First-principles data

crystal; case; theory; remark; shortest bond length Zr-O [Å]; longest bond length Zr-O [Å]; bond length Zr-F (to the adsorbate) [Å]
surface-hydroxylated m-ZrO2(-111) (4.5 OH_br/nm²); "surface Zr atom (bonded to 6 O, and to F of the adsorbate; 1.2 Å below the adsorbate-free surface's top heavy atom) beside reacted CF2 (split into CHFO (with OH from the slab, on Zr) and F (on Zr)), 0.75 nm⁻² coverage"; r²SCAN+rVV10; other products may be lower; 2.12; 2.30; 2.00